Computed values

Calculations on HoRuGa3 (Pm-3m) with GGA-PBEsol (remark: 4f moments left out) yield a net spin moment of 0.00 Bohr magnetons per atom.
With r2SCAN+U, we obtain for Sr2Cr2F10·H2O (Cmce, orthorhombic) an E_form of -3.16 eV atom⁻¹.
With r2SCAN+U, we obtain for CoNdB5O10 (P21/c, monoclinic) (remark: 4f moments left out; the magnetic order is undecided) a maximum local magnetic moment of 2.63 μB, a saturation magnetisation μ_0M_s of 0.22 T and a magnetic energy difference ΔE = E_other − E_FM (lowest-energy other order) of 0.0 meV per magnetic atom.
With RPBE, we obtain for Cu4Ca3(010) surface (Immm, orthorhombic) (slab: large) a RPBE adsorption energy of H of -0.21 eV, a RPBE adsorption energy of S of -2.54 eV and a hydrogen adsorption energy minus sulfur adsorption energy calculated with the RPBE functional of 2.33 eV.
Calculations on GaHg2CuSe4 (I-4, tetragonal) with r²SCAN yield a K_0 of 59 GPa.
With r²SCAN, we obtain for SnPb7Rb24F48 (P-1, triclinic) an elastic shear modulus of 11 GPa and an elastic modulus of 28 GPa.
Calculations on CdPt2Gd2 (P4/mbm, tetragonal) with r²SCAN yield an average volume per atom of 22.4 Å³ per atom.
Calculations on the (10-10) surface of Ti3SiN2 (P63/mmc) with r²SCAN (remark: on (10−10), with the saddle 0.18 eV below the gas) yield an activation barrier E_a for dissociative adsorption of H2O(g) calculated with the r2SCAN functional of 0.00 eV.
Calculations on SrSi7P10 (P1) with the study of doping limits (r2SCAN, against HSE06's band edges) yield an n-type pinning energy below the CBM of -0.50 eV, a Fermi-level limit for hole doping, measured upward from the top of the valence band of 0.34 eV and a lower of the two doping limits, each measured into the gap from its band edge of -0.50 eV.
Calculations on MnRu4Ga3 (I4/mmm) with r²SCAN yield a net spin moment of 0.00 Bohr magnetons per atom.
With r²SCAN, we obtain for Al2CuTc(211) surface (P4/mmm, tetragonal) a vacuum work function of 4.47 eV.
Calculations on the (01-15) surface of Er3Ni7Be2 (R-3m) (no spin) with r²SCAN yield a vacuum work function of 3.55 eV.
With r2SCAN+rVV10, we obtain for BaSrIr (P21/m) an average volume per atom of 39.9 Å³ per atom.
Calculations on SnCdSbAs (I212121, orthorhombic) with r2SCAN+rVV10 yield a net spin moment of 0.00 Bohr magnetons per atom.
Calculations on CdRe8Ce8Ca7H48 (F-43m, cubic) with r2SCAN+U (remark: the magnetic order is undecided) yield a net spin moment of 0.11 Bohr magnetons per atom.
Calculations on AlZn2O2N (Cmc21, orthorhombic) with r²SCAN yield a ρ_calc of 5.02 g/cm3, a decomposition energy (negative if stable) of 35 meV per atom and an atomisation energy per atom of 4.50 eV atom⁻¹.
Calculations on AlGaP2(110) surface (I-42d, tetragonal) with r²SCAN yield a surface energy of 0.98 J m-2.
With r2SCAN+rVV10, we obtain for stannite-type SnCdCu2Te4(102) surface (against: Si) an IE (semilocal DFT) of 4.82 eV and an electron affinity at the semilocal level of 4.64 eV.
Calculations on Ge2Te2Se (Fdd2, orthorhombic) with G₀W₀@r2SCAN yield a theoretical E_g^QP (G₀W₀) of 2.28 eV.
With RPBE, we obtain for Co8Mn3Si5(110) surface (Pm-3m, cubic) a RPBE adsorption energy of N of -0.57 eV.
Calculations on HfTaSe4 (C2/m) with vdW-DF-cx yield a ρ_calc of 8.27 g/cm3, a decomposition energy (negative if stable) of 34 meV per atom and a DOS(E_F) of 0.33 per eV per atom.
With HSE, we obtain for CaMn2P2 (I4/mmm) a theoretical minimum direct band gap of 1.23 eV.
Calculations on Ni4B3 (Pnma, orthorhombic) with GGA-PBEsol yield a theoretical bandgap energy of 0.00 eV.
Calculations on YPt3P (P4mm) with r²SCAN yield an E_form of -1.11 eV atom⁻¹.